{"compound": "calcium indium oxide (Ca6In2O)", "space_group": "Fm-3m", "system": "(100) surface, top layer Ca4O, then Ca", "method": "DFT-r2SCAN", "WF [eV]": 2.89}
{"compound": "calcium magnesium oxide (Ca2MgO3)", "space_group": "P-3m1", "system": "(21-32) surface, top layer Ca2MgO3, then Ca2MgO3", "method": "DFT-r2SCAN", "surface relaxation Δz of the outer Ca atoms (relative to the slab center, outward positive) [Å]": 0.07, "surface relaxation Δz of the outer Mg atoms (relative to the slab center, outward positive) [Å]": -0.41}
{"compound": "4H-SiC", "space_group": "P6_3mc", "system": "Li dopant on a Si site, on the 2a site, fractional coordinates 0, 0, 0", "method": "DD-RSH-CAM", "(-3/-2) CTL above the VBM [eV]": 2.29, "(-3/-2) CTL below the CBM [eV]": 1.07}
{"compound": "cotunnite HfO2", "space_group": "Pnma", "system": "Li interstitial defect, in the growth regime where the defect forms most readily", "method": "r²SCAN with HSE06 band edges", "charge-state +1 formation energy (EF at the VB maximum) [eV]": -0.66, "charge-state 0 formation energy (EF at the VB maximum) [eV]": 4.30}